Q: What does rev-vdW-DF2 give for rhombohedral HfSeH$_2$ (No. 166)?
A: The volume is 12.7 Å³ per atom.

Q: What does LDA give for trigonal PbCaSO$_6$ (No. 149)?
A: The calculated band gap is 1.73 eV.

Q: What does PBEsol give for W2GeC (P63/mmc) (on the lattice of Nb2GeC)?
A: The calculated band gap is 0.00 eV.

Task: estimate the rVV10 result for HfS2Br2 (P-1).
Answer: hole mass (harmonic mean over directions) 1.495 m_e, shear modulus (Hill average) 13.62 GPa, Young's modulus (Hill average) 34.56 GPa and Poisson's ratio (Hill average) 0.269

Q: What does r²SCAN give for RuGa2 (Fddd)?
A: The bulk modulus is 181 GPa.

Task: estimate the HSE12s result for tetragonal EuGe$_2$ (No. 139).
Answer: calculated band gap 0.00 eV

Q: What does PET-MAD-S 1.6 (machine-learned potential) give for In6AlAs6Bi (R3m)?
A: The lowest optical phonon at the zone centre (negative if imaginary) is 21.23 cm⁻¹.

Q: What does HSE06 give for Ta2Mo3W (Cmmm)?
A: The volume is 16.2 Å³ per atom.